Formula	Space group	Theory	Remark	Result
BaMgAu2Ga2	P-3m1	PBEsol	doubtful	ω_p ∥ c 1.257 eV; ρλ product along [001] 139.7 10⁻¹⁶ Ω m²
GaZnAgSr	No. 160	r²SCAN	doubtful	ω_p ∥ c 2.907 eV; ρλ product along [001] 37.34 10⁻¹⁶ Ω m²
Cu2AgPd3	No. 123	r²SCAN	doubtful	ω_p ∥ c 4.757 eV
CuInLa2Si2	No. 187	r²SCAN	doubtful	ω_p ∥ c 1.059 eV